Simulation summary

- K2MnNb6Cl18 (space group R-3, No. 148): r2SCAN+U avg. Bader vol. (K) 22.5 Å^3, avg. Bader vol. (Mn) 12.0 Å^3, avg. Bader vol. (Nb) 13.8 Å^3, avg. Bader vol. (Cl) 26.9 Å^3
- PdIrVS4 (space group Imma, No. 74): r2SCAN meta-GGA avg. Bader vol. (Pd) 19.2 Å^3, avg. Bader vol. (Ir) 15.6 Å^3, avg. Bader vol. (V) 9.5 Å^3, avg. Bader vol. (S) 19.6 Å^3
- TiNiP (space group Pnma, No. 62): r2SCAN meta-GGA avg. Bader vol. (Ti) 9.6 Å^3, avg. Bader vol. (Ni) 11.2 Å^3, avg. Bader vol. (P) 16.1 Å^3
- SrMn7N10 (space group Pc, No. 7): r2SCAN meta-GGA avg. Bader vol. (Sr) 21.3 Å^3, avg. Bader vol. (Mn) 9.2 Å^3, avg. Bader vol. (N) 15.6 Å^3
- La2AuGa12 (space group P4/nbm, No. 125): r2SCAN meta-GGA avg. Bader vol. (La) 23.3 Å^3, avg. Bader vol. (Au) 23.0 Å^3, avg. Bader vol. (Ga) 19.4 Å^3
- YCo4 (space group I4/mmm): r2SCAN meta-GGA avg. Bader vol. (Y) 14.5 Å^3, avg. Bader vol. (Co) 14.9 Å^3
- PdAl4Si (space group I4_1/amd, No. 141): r2SCAN meta-GGA avg. Bader vol. (Pd) 36.2 Å^3, avg. Bader vol. (Al) 8.8 Å^3, avg. Bader vol. (Si) 32.7 Å^3
- K3AcNb2O8 (space group P-3m1, No. 164): r2SCAN meta-GGA avg. Bader vol. (K) 21.4 Å^3, avg. Bader vol. (Ac) 22.1 Å^3, avg. Bader vol. (Nb) 11.9 Å^3, avg. Bader vol. (O) 20.5 Å^3
- Cs2CoPd2S4 (space group Fmmm): r2SCAN+rVV10 avg. Bader vol. (Cs) 35.7 Å^3, avg. Bader vol. (Co) 13.3 Å^3, avg. Bader vol. (Pd) 19.2 Å^3, avg. Bader vol. (S) 26.4 Å^3
- CuCoTiS4 (space group Imma, No. 74): r2SCAN meta-GGA avg. Bader vol. (Cu) 13.2 Å^3, avg. Bader vol. (Co) 9.5 Å^3, avg. Bader vol. (Ti) 8.7 Å^3, avg. Bader vol. (S) 21.1 Å^3
- CrVO4-type indium orthophosphate: r2SCAN meta-GGA avg. Bader vol. (In) 12.0 Å^3, avg. Bader vol. (P) 2.8 Å^3, avg. Bader vol. (O) 14.7 Å^3
- Rb2AuCl (space group Cmcm, No. 63): r2SCAN+rVV10 avg. Bader vol. (Rb) 29.3 Å^3, avg. Bader vol. (Au) 40.6 Å^3, avg. Bader vol. (Cl) 40.5 Å^3
- Sr3Rh2Sb4 (space group C2/m, No. 12): r2SCAN+rVV10 avg. Bader vol. (Sr) 19.8 Å^3, avg. Bader vol. (Rh) 22.4 Å^3, avg. Bader vol. (Sb) 34.2 Å^3
- Hf2Nb4Al3C3 (space group C2/c, No. 15): r2SCAN meta-GGA avg. Bader vol. (Hf) 14.0 Å^3, avg. Bader vol. (Nb) 14.7 Å^3, avg. Bader vol. (Al) 19.7 Å^3, avg. Bader vol. (C) 11.8 Å^3
- Ca2Ag5Al4 (space group Fmmm, No. 69): r2SCAN meta-GGA avg. Bader vol. (Ca) 15.4 Å^3, avg. Bader vol. (Ag) 27.3 Å^3, avg. Bader vol. (Al) 15.3 Å^3
- Mg14FeSb (space group P-6m2, No. 187): r2SCAN meta-GGA avg. Bader vol. (Mg) 12.9 Å^3, avg. Bader vol. (Fe) 54.9 Å^3, avg. Bader vol. (Sb) 50.0 Å^3
- Hf3Co2Rh (space group P4/mmm): r2SCAN meta-GGA avg. Bader vol. (Hf) 13.9 Å^3, avg. Bader vol. (Co) 17.8 Å^3, avg. Bader vol. (Rh) 21.1 Å^3
- Rh2AuIn4 (space group R-3m, No. 166): r2SCAN meta-GGA avg. Bader vol. (Rh) 21.2 Å^3, avg. Bader vol. (Au) 25.5 Å^3, avg. Bader vol. (In) 19.8 Å^3
- Y6MnTe2 (space group P-62m, No. 189): r2SCAN+rVV10 avg. Bader vol. (Y) 21.4 Å^3, avg. Bader vol. (Mn) 37.8 Å^3, avg. Bader vol. (Te) 40.5 Å^3
- ScTi2Pd2In3 (space group Amm2, No. 38): r2SCAN meta-GGA avg. Bader vol. (Sc) 11.1 Å^3, avg. Bader vol. (Ti) 11.8 Å^3, avg. Bader vol. (Pd) 22.3 Å^3, avg. Bader vol. (In) 23.7 Å^3
- Tl3U3ZrS8 (space group R-3m): r2SCAN+rVV10 avg. Bader vol. (Tl) 30.4 Å^3, avg. Bader vol. (U) 20.8 Å^3, avg. Bader vol. (Zr) 13.3 Å^3, avg. Bader vol. (S) 29.0 Å^3
- YSi3 (space group Cmcm, No. 63): r2SCAN meta-GGA avg. Bader vol. (Y) 15.0 Å^3, avg. Bader vol. (Si) 20.4 Å^3
- GaPSe2S2 (space group P222): r2SCAN+rVV10 avg. Bader vol. (Ga) 13.4 Å^3, avg. Bader vol. (P) 12.9 Å^3, avg. Bader vol. (Se) 34.7 Å^3, avg. Bader vol. (S) 31.9 Å^3
- La2Pd3Zn5 (space group Ibam): r2SCAN meta-GGA avg. Bader vol. (La) 22.3 Å^3, avg. Bader vol. (Pd) 22.6 Å^3, avg. Bader vol. (Zn) 16.2 Å^3